With RPA@r²SCAN, we obtain for GaZnTaHf (No. 119) a formation energy of -0.19 eV/atom.
Calculations on TiMoZn4 (F-43m) with HSE06 (remark: doubtful: it includes the strain energy of another functional's geometry) yield a formation energy of -0.06 eV/atom.
Calculations on Al4InSb3As2 (No. 160) with WC (remark: doubtful: it includes the strain energy of another functional's geometry) yield a formation energy of -0.21 eV/atom.
With HSE06, we obtain for Hg2MgS3 (No. 9) a formation energy of -0.69 eV/atom.
With optPBE-vdW, we obtain for strontium hafnium selenide (No. 2) a formation energy of -1.61 eV/atom.
Calculations on ScGe2SbTe5 (No. 8) with PET-OMat-S (machine-learned potential) yield a formation energy of -0.38 eV/atom.
Calculations on AlZrSc (No. 129) with r²SCAN+D3(BJ)-ATM yield a formation energy of -0.33 eV/atom.
With PET-MAD-S 1.6 (machine-learned potential), we obtain for CuK2Cl (No. 63) a formation energy of -0.91 eV/atom.
With rSCAN, we obtain for WSrF6 (No. 149) (remark: doubtful: it includes the strain energy of another functional's geometry) a formation energy of -3.06 eV/atom.
With SCAN, we obtain for chalcopyrite AgAlSe2 (I-42d) (remark: doubtful: it includes the strain energy of another functional's geometry) a formation energy of -0.71 eV/atom.
Calculations on beta-TaNO (P21/c) with PBEsol yield a formation energy of -2.07 eV/atom.
Calculations on Ru3MoSi2 (No. 123) with LDA yield a formation energy of -0.48 eV/atom.